DFT results

We ran DFT (r2SCAN) on cubic NbWCr₄ (F4̄3m) and found that its shortest Cr–Cr bond length is 2.41 Å, its minimum Nb–Cr interatomic distance is 2.84 Å and its minimum W–Cr interatomic distance is 2.84 Å. We ran r2SCAN+U on Sr2LaUO6 (P21/c) and found that its minimum U–O interatomic distance is 2.14 Å, its minimum La–O interatomic distance is 2.39 Å and its minimum Sr–O interatomic distance is 2.50 Å.